Computed values

formula; space group; system; method; remark; result; measured
(100)-oriented Ag7In3 surface; No. 12; 14.6 Å film; r²SCAN+D3(BJ)-ATM; -; work function Φ 4.22 eV; -
chalcopyrite AgInSe2; -; Ga(In), 1 in 10; BEEF-vdW; -; substitution energy -0.12 eV; -
Zr2NiZn3; P63/mmc; (10-10) surface, 8.8 Å film; PET-OMat-S (machine-learned potential); -; E_surf 1.36 J m-2; -
W6PCl17; No. 44; neutral V(W) (8-fold site), 24-atom cell; HISS; -; "computed largest spacing between adjacent energy levels near the Fermi level 0.686 eV; computed HOMO-LUMO energy gap ΔEHL 0.686 eV; total spin magnetic moment of the cell 0.000 μB; largest atomic spin magnetic moment 0.690 μB"; -
Cs3Cl2Br; No. 164; Se(Br), 1 in 4; DFT-LDA; -; "computed largest spacing between adjacent energy levels near the Fermi level 3.018 eV; computed HOMO-LUMO energy gap ΔEHL 0.000 eV"; -
ZnCdHg2S3Se; Pm; -; HSE06 hybrid DFT; -; alloy formation enthalpy from the Pm parent compounds Cd2Hg2S3Se and Zn2Hg2S3Se 2.986 meV/atom; -
TiMoS4; No. 8; -; rev-vdW-DF2; -; formation energy per atom -1.15 eV/atom; -
(10-10)-oriented Sr6RhGa2 surface; No. 189; 7.6 Å film; DFT (PBEsol); -; electronic DOS in a window of about ±0.2 eV centered on the Fermi energy 0.859 states/eV per atom; -
(110)-oriented Zr5VRu4 surface; No. 123; 6.8 Å film; r2SCAN meta-GGA; doubtful; E_surf 2.07 J m-2; -
ScZrPd4Ga2; No. 187; neutral V(Zr), 32-atom cell; HSE06 hybrid DFT; -; electronic DOS in a window of about ±0.4 eV centered on the Fermi energy 0.465 states/eV per atom; -
DySI; No. 59; atomically thin sheet, 2 layers; DFT-LDA; not the ground state; net spin moment 1.67 μ_B/atom; -
(100)-oriented Hf2Nb3C2N3 surface; No. 12; 18.4 Å film; HSE06 hybrid DFT; -; electronic DOS in a window of about ±0.2 eV centered on the Fermi energy 0.311 states/eV per atom; -
Ag2Al; C2/m; (100) surface, 19.8 Å film; r²SCAN+rVV10; doubtful: it includes the strain energy of another functional's geometry; E_surf 1.33 J m-2; -
Mg2ZrFeRh4; No. 123; Cd(Mg) (site 2 of 2), 1 in 8; r2SCAN meta-GGA; -; substitution energy 0.61 eV; -
BaTiO3; No. 11; Y(Ba), 1 in 6; HSE06 hybrid DFT; -; "computed largest spacing between adjacent energy levels near the Fermi level 3.835 eV; computed HOMO-LUMO energy gap ΔEHL 1.499 eV; total spin magnetic moment of the cell 1 μB; largest atomic spin magnetic moment 0.596 μB"; undoped BaTiO3 (P4mm): band gap = 3.05 eV (approximate value)
FeCoSi; -; thin film exposing the (010) face, about 7 Å thick; BEEF-vdW; -; work function Φ 5.06 eV; -
TaSn3S8; No. 12; As(S) (site 3 of 4), 1 in 24; r²SCAN+SOC; -; electronic DOS in a window of about ±0.4 eV centered on the Fermi energy 0.159 states/eV per atom; -
(100)-oriented V2MoO6 surface; No. 136; 7.0 Å film; r2SCAN meta-GGA; -; "electronic DOS in a window of about ±0.2 eV centered on the Fermi energy 0.242 states/eV per atom; spin polarization ratio near the Fermi energy 99.04 %"; -
Pt9AgCu2; No. 123; neutral Ag(Pt) (site 4 of 4), 48-atom cell; DFT (PBEsol); -; electronic DOS in a window of about ±0.4 eV centered on the Fermi energy 0.847 states/eV per atom; -
Ba2MgAl2As4; C2/m; -; SCAN+rVV10; -; computed Eg (direct) 0.850 eV; -
Ga2TeSe; P63mc; sheet, 2 layers; HLE16; doubtful; E_vac − E_CBM 5.74 eV; -
D019 WIr3; -; Ta(W), 25% Ta; r2SCAN meta-GGA; -; "unit-cell edge length a 5.527 angstrom; unit cell dimension c 4.418 angstrom; average nearest-neighbor distance at the 12-coordinate dopant site 2.755 angstrom; atomic volume change ΔΩ/Ω0 0.574 %"; -
Hf4ZrS9Se; No. 156; neutral V(Hf) (site 2 of 4), 60-atom cell, from the pure elements; rVV10; doubtful: the cell, or its vacuum, may be too small for this result; E_f 5.95 eV; -
Hf5Ni; No. 10; -; PBEsol+DMFT; -; "maximum long-time d-shell magnetic moment in the paramagnetic phase 0.183 μB; maximum short-time (τ = 0) d-shell moment 1.048 μB; QP mass enhancement 1.113"; -